At the HSE06 on r2SCAN geometries level, an O atom (bonded to 1 In and 2 Ga at 1.83 to 2.16 Å) in a-InGaZnO<sub>4</sub> (no defects, quench #5) (remark: such values missed their lab check; a learned potential made the glass) shows a quadrupole coupling C_Q of ¹⁷O of 5.88 MHz.